Ga2Ir4Sr3 (space group C2/m) / DFT-r2SCAN / C44 40.1 GPa / C55 33.5 GPa / C66 25.3 GPa / C15 -12.7 GPa / C25 13.6 GPa / C35 24.2 GPa
GeLa2Ni (space group Pnma) / DFT-r2SCAN / size of the Ge NMR quadrupolar coupling C_Q 11.7 MHz / highest Ge NQR frequency 1.95 MHz
Nd2NpS6Tl3 (space group C2/m) / r2SCAN+rVV10 (remark: 4f levels left out) / theoretical smallest direct band-gap energy E_g,dir 1.42 eV
Lu5O12Y3 (space group I212121) / r2SCAN shifted to the HSE06 gap / direct-transition absorption onset at α = 1 × 10⁴ cm⁻¹ 5.59 eV / theoretical absorption onset relative to the band gap 0.05 eV / direct-transition absorption onset at α = 10 × 10⁴ cm⁻¹ 6.57 eV / direct absorption coefficient at 589 nm 0.00 per μm / ideal solar cell efficiency η (thickness L = 0.5 μm, direct absorption) 0.0 %